DFT results

| compound | space group | system | method | remark | substitution energy E_sub [eV] |
|---|---|---|---|---|---|
| Mo₂IrCo | P4/mmm, tetragonal | manganese dopant on a cobalt site, 1 in 8 | HSE06 hybrid DFT | - | 1.40 |
| anti-NiAs-type niobium nitride | - | lanthanum dopant on a niobium site, 1 in 18 | DFT-LDA | doubtful: it includes the strain energy of another functional's geometry | 2.21 |